DFT results

We ran r2SCAN on r2SCAN+rVV10 geometries on an unsupported 8-cation-layer HfO2 (110) slab cleaved from the monoclinic P21/c phase (F substituted for O at 2 F per O, 2 O replaced per 38 Å² on each face) (remark: not checked against measurements) and found that its γ_surf (mean of both faces, relative to the crystal and free HF and H2O at 0 K) is -0.36 J/m2, its energy above the monoclinic bulk (space group P21/c), with HF and H2O referenced to the free molecules at 0 K is -106.2 meV per cation, its E(products) − E(reactants) per O replaced by 2 F when the clean slab reacts with HF and liberates H2O is -2.390 eV and its magnitude of the vacuum-level offset between the two faces is 0.00 eV.